Simulation summary

## AlSiF7 (space group Imma)
HSE06 results
calculated band gap E<sub>g</sub>: 10.03 eV

## CaLa<sub>2</sub>GeCl<sub>4</sub> (space group P-3m1)
HSE06 results
calculated band gap E<sub>g</sub>: 0.69 eV

## Lu2AgCuTe4 (space group No. 8)
HSE06 results
calculated band gap E<sub>g</sub>: 1.31 eV

## LiAlH (space group P4/mmm)
r²SCAN+rVV10 results
calculated band gap E<sub>g</sub>: 0.00 eV